First-principles data

Calculations on orthorhombic Ag3Ni3In2Sb2 [#25] with DFT-PBEsol yield a mean density of states in a window of roughly ±0.2 eV centred on E_F of 0.394 states/eV per atom. Calculations on hexagonal TiS [#187] (+2% uniaxial strain along [0001]) with DFT (r2SCAN) (remark: doubtful) yield a mean density of states in a window of roughly ±0.2 eV centred on E_F of 0.155 states/eV per atom. With PBEsol+D3, we obtain for InTe-II (at 2 GPa) a mean density of states in a window of roughly ±0.2 eV centred on E_F of 0.410 states/eV per atom. With LAK, we obtain for PtCu3Al [R3m] a mean density of states in a window of roughly ±0.2 eV centred on E_F of 0.365 states/eV per atom.